First-principles data

| crystal | case | method | remark | smallest-magnitude principal value of the ⁹⁵Mo hyperfine tensor [MHz] | ⁹⁵Mo hyperfine A-tensor eigenvalue with the middle absolute value [MHz] | largest-magnitude principal value of the ⁹⁵Mo hyperfine tensor [MHz] | core-polarization contribution to the isotropic ⁹⁵Mo hyperfine constant [MHz] |
|---|---|---|---|---|---|---|---|
| monoclinic HfO2 | Mo_Hf, charge 0, spin 1, about C1 symmetry, nucleus: Mo with 7 O at 2.01 to 2.19 Å, part of the defect and with the most spin | HSE06 | transition-metal guests' couplings missed their lab check; the orbital term is left out, and may be large | 72.9 | 92.6 | 110 | 18.3 |